[r2SCAN+rVV10] Mo(110) with 0.9 O/nm² on the terrace, etch step *MoO + *O → MoO2(g) (the Mo is an adatom, and takes O from the terrace), 1.12 nm² cell (remark: not checked against measurements): reaction energy to the adsorbed product in its lowest form found = 0.00 eV
[r2SCAN+rVV10] clean (0001) facet of Ru, reaction HfCp(NMe2)3 → Hf(C5H5)(NMe2)2* + NMe2* (HfCp(NMe2)3 = (cyclopentadienyl)tris(dimethylamido)hafnium) at a full inhibitor layer of acetylacetone (enol) (bound by Hacac → C5H7O2* + ½ H2; 2.5 per nm²), less one molecule per cell,, 1.57 nm² cell (remark: not checked against measurements): energy of the adsorbed products relative to the separated reactants = 0.10 eV
[HSE06-D3(BJ)//r2SCAN+rVV10] amorphous SiO2 with 4.1 OH per nm², reaction O-H* + Zr(NMe2)4 → O-Zr(NMe2)3* + HNMe2 (with further changes of bonds; Zr(NMe2)4 = tetrakis(dimethylamido)zirconium), 1.45 nm² cell (remark: not checked against measurements; one patch of a glass that a learned potential made; other bonds change too; the slab has a lower form): energy of the adsorbed products relative to the separated reactants = -3.35 eV, ΔE_rxn (separated reactants → separated products) = -2.13 eV, energy cost of desorbing the volatile by-product = 1.22 eV
[RPBE//rev-vdW-DF2] surface reaction IrO(chd)(ads) → IrO(ads) + chd(ads) on Ir(211), chd: 1,3-cyclohexadiene (remark: this method puts whole depositions too far uphill): ΔE_rxn (species adsorbed separately) = -1.53 eV
[RPBE//r2SCAN+rVV10] otherwise clean Si (001)-2×1 surface with −1.5% in-plane lattice strain, reaction PH2* → PH* + H* (decomposition of an adsorbed fragment; the group's H moves to a surface Si atom that is two bonds from its site, and its P atom bonds to a surface Si atom that is two bonds from its site) at the two atoms of one dimer (Si-PH2 and Si-H), 2.29 nm² cell (remark: not checked against measurements; a bare dimer is flat rather than buckled in some state): reaction energy (negative = exothermic) = -0.07 eV, reaction energy to the product, at the best site found = -0.53 eV
[r2SCAN+rVV10] amorphous Al2O3 with 7.2 OH/nm², reaction O-[C3H9Si]* + MoF6 → O-MoF5* + [C3H9Si]F at a full inhibitor layer of (dimethylamino)trimethylsilane (bound by SiMe3(NMe2) + H* → SiC3H9* + C2H7N; 2.7 per nm²), less one molecule per cell,, 1.11 nm² cell (remark: not checked against measurements; one patch of a glass that a learned potential made; the slab has a lower form): energy of the adsorbed products relative to the separated reactants = -1.64 eV, ΔE_rxn (separated reactants → separated products) = -1.21 eV
[optB88-vdW//rev-vdW-DF2] SiCl3* → SiCl2* + Cl* on Rh(211) (remark: not checked against measurements): ΔE_rxn (species adsorbed separately) = -1.04 eV
[r2SCAN+rVV10] amorphous HfO2 with 6.7 OH/nm², reaction O-H* + Hf(NMe2)4 → O-Hf(NMe2)3* + HNMe2 (Hf(NMe2)4 = tetrakis(dimethylamido)hafnium) at a full inhibitor layer of methanesulfonic acid (bound by MeSO3H + OH* → CH3SO3* + H2O; 4.2 per nm²), less one molecule per cell,, 1.19 nm² cell (remark: not checked against measurements; one patch of a glass that a learned potential made; the reference layer relaxed to a lower form; the separated products may be too high): ΔE_rxn (separated reactants → separated products) = -0.88 eV
[r2SCAN+rVV10//rev-vdW-DF2] reaction Cu(hfac)* → Cu(CF3C(O)CC(CF3)O)* + H* on Cu(111), hfac: hexafluoroacetylacetonate (remark: this method puts whole depositions too far uphill): ΔE_rxn (species adsorbed separately) = 0.53 eV
[r2SCAN+rVV10//rev-vdW-DF2] reaction Co(EtCp)* → Co(cyclo[C(CHCH3)CHCHCHCH])* + H* on Si-terminated CoSi2(111) (remark: this method puts whole depositions too far uphill): ΔE_rxn (species adsorbed separately) = 0.01 eV
[rev-vdW-DF2] WCl4* → WCl3* + Cl* on W(110) (remark: this method puts whole depositions too far uphill): ΔE_rxn (species adsorbed separately) = -0.52 eV